Calculated properties

Within HSE06 with spin–orbit coupling, the Si0.90625Sn0.09375/Ge heterojunction, pseudomorphic on Si0.75Ge0.25(001) is found to have a conduction band discontinuity ΔE_c (positive if higher in Ge) of 0.427 eV, a valence band discontinuity ΔE_v (positive if higher in Si0.90625Sn0.09375) of -0.661 eV, a computed bandgap of Si0.90625Sn0.09375 of 0.818 eV and a computed bandgap of Ge of 0.583 eV. Fm-3m HfN(100) on Pca21 ZrO2(100) was studied in r2SCAN+rVV10, where its shortest interatomic distance across the interface equals 2.05 Å and its interface dipole Δ equals -1.75 eV. Within r2SCAN+rVV10 with HSE06 band edges, cubic ThO2(111) covered by hexagonal CaIn2P2(0001) is found to have a valence band discontinuity ΔE_v (positive if higher in CaIn2P2) of 2.91 eV and a conduction band discontinuity ΔE_c (positive if higher in CaIn2P2) of -1.98 eV. trigonal SrZn2P2(0001) covered by cubic V(111) was studied in r2SCAN+rVV10 with HSE06 band edges (remark: this method failed a lab check: a barrier's change between two metals on one substrate), where its electron Schottky barrier equals 0.31 eV and its hole Schottky barrier equals 1.13 eV.